compound; symmetry; functional; density of states within about 0.4 eV of the Fermi energy [states/eV per atom]; G_H [GPa]; E_Hill [GPa]; polycrystalline Poisson's ratio ν (Hill average)
ZrTi2TaSi8; Pmm2; GGA-PBEsol; 0.359; 99.97; 244.5; 0.223